Formula, Space group, System, Method, Remark, Result
Ni₃SnBi₂, No. 194, "(0001) surface plane, slab: large", RPBE, -, H adsorption energy (RPBE) 0.16 eV
Cu7Se4, I41/amd, (101) surface, r2SCAN meta-GGA, perhaps lowered by a distortion, E_surf 0.38 J/m^2